DFT results

Calculations on the (10-11) surface plane of Ca4S3 (#166) (10.2 Å thick film) with DFT-LDA (remark: doubtful: it includes the strain energy of another functional's geometry) yield a surface energy of 1.13 J/m2.
Calculations on the (100) surface plane of Ra2MgF6 (#139) (4.1 Å thick film) with SOGGA (remark: doubtful: it includes the strain energy of another functional's geometry) yield a surface energy of 0.38 J/m2.
With r2SCAN meta-GGA, we obtain for a Tl atom occupying an In lattice site in Sr2Pt4Zn3In (#115) (1 of 4 replaced) a lattice constant a of 4.306 Å, a lattice constant c of 10.94 Å, a mean distance from the doped site to its 4 nearest neighbours of 2.717 Å and a change in volume per atom of 0.346 %.
Calculations on Mn2Ni4Zn3 (#12) with AM05 (remark: doubtful: it includes the strain energy of another functional's geometry) yield an energy of formation of -0.12 eV/atom.